Task: estimate the DFT (LDA) result for a Cs atom occupying a K lattice site (CsK) in K$_2$P$_2$O$_5$F$_2$ in C2/c, monoclinic (site fraction 1/8).
Answer: calculated largest energy gap near the Fermi level 4.912 eV and calculated energy gap between occupied and unoccupied states 4.912 eV

Task: estimate the HISS result for a neutral As-on-Al antisite (site 2 of 2) in In3Ga2Al3As8 in P222 (32-atom cell).
Answer: calculated largest energy gap near the Fermi level 0.416 eV and calculated energy gap between occupied and unoccupied states 0.380 eV

Task: estimate the DFT-HSE06 result for a Br atom occupying a Te lattice site (BrTe) (next to 3 Bi) in a sheet of BiSbSeTe$_2$ (7.14% Br-doped) (remark: doubtful: the k-mesh, or the interpolation on it, may be too coarse).
Answer: calculated largest energy gap near the Fermi level 0.842 eV and net μ$_{spin}$ per cell 1 Bohr magnetons

Q: What does DD-r²SCANH give for TlMnAsI$_6$ in P312, trigonal?
A: The calculated largest energy gap near the Fermi level is 2.540 eV, the calculated energy gap between occupied and unoccupied states is 2.540 eV and the largest local magnetic moment (spin contribution) is 4.641 Bohr magnetons.